The reaction O-H* + POCl3 → O-POCl2* + HCl (first ligand exchange) on OH-terminated α-cristobalite SiO2(101) with 4.9 OH nm⁻² as single silanols (lateral cell size 1.63 nm²) was studied in rev-vdW-DF2//r²SCAN+rVV10 (remark: not checked against measurements), where its adsorption energy E_ads of the reactant (negative = exothermic) equals -0.60 eV, its overall reaction energy ΔE (isolated reactants → isolated products) equals -0.74 eV, its pre-desorption reaction energy E_rxn (vs. separated reactants) equals -1.07 eV and its desorption energy of the gas-phase product equals 0.33 eV.

The reaction WF6 → WF5* + F* (dissociative adsorption) on bare Ge(100), with buckled dimers (p(2×2)) (1.28 nm² cell) was studied in rev-vdW-DF2//r²SCAN+rVV10 (remark: not checked against measurements), where its E_ads before reaction (negative = bound) equals -0.36 eV, its reaction energy relative to the separated reactants equals -0.33 eV and its reaction energy ΔE, separated reactants → product, at the most favorable site found equals -0.48 eV.

The etch step ClF3(g) → ClF2 (on a further N) + F (on the site's own Si), with none of the surface's bonds parted (the first reaction of ClF3 near the Si-N back bond of (*N)SiF3; once the site has reacted with 2 HF) on amorphous Si3N4 with 4.3 F and 4.3 NH per nm² (at a site with one Si that starts bonded to F at 1.57, F at 1.58, F at 1.58 and N at 1.67 Å, 1.16 nm² cell) was studied in r²SCAN+rVV10 (remark: not checked against measurements; one patch of a glass that a learned potential made; one site of one small amorphous model; the surface is metastable, as it has a lower form), where its adsorption energy E_ads before reaction (negative = exothermic) equals -1.21 eV.

The reaction Ga(C2H5)3(g) → Ga(C2H5)2* + C2H5* (dissociative adsorption) at neighbouring atoms of two dimers in one row (bare Si and bare Si) on otherwise H-covered Si(001) with a (2×1) reconstruction (lateral cell area of 2.36 nm²) was studied in HSE06-D3(BJ)//r²SCAN+rVV10 (remark: not checked against measurements), where its E_ads before reaction (negative = bound) equals -1.19 eV and its reaction energy relative to the separated reactants equals -3.41 eV.